First-principles data

InAl₃As₄ (P4̄3m), Kᵢ defect, ordered phase of the alloy; HSE06; distance between K and its nearest neighbor Al in the +1 charge state 2.77 Å
GaAl₃P₄ (P4̄3m), Kᵢ defect, ordered phase of the alloy; r2SCAN; distance between K and its nearest neighbor Al in the +1 charge state 2.63 Å